Computed values

Task: estimate the rev-vdW-DF2 result for the Nb(CH₃)₃Cl₂* + H* -> Nb(CH₃)₂Cl₂* + CH₄* step on the Si-terminated NbSi₂(10-12) slab.
Answer: Nb-C distance in the transition state (breaking bond) 2.48 Å, C-H distance in the transition state (forming bond) 1.69 Å, magnitude of the transition state's imaginary frequency (rigid slab) 735 cm-1, net Bader charge on the adsorbate in the transition state -1.06 e and zero-point correction to the forward barrier -0.02 eV